DFT results

Calculations on randomly placed Hf vacancies in HfSi2 (Cmcm) (5.9 per 100 lattice sites, or 18% of the Hf sites) with PBEsol yield a shortest Hf–Hf distance of 3.33 Å, a smallest separation between any hafnium atom and its nearest silicon neighbour of 2.58 Å and a shortest Si–Si distance of 2.31 Å.